1. ordered CsCd₀.₅Hg₀.₅Cl₃ (Fm3̄m): PET-OMat-S (machine-learned potential) (remark: doubtful: the cell and its end members may not have kept one structure) energy of mixing from CsCdCl3 and CsHgCl3 in the Pm-3m structure 4.635 meV/atom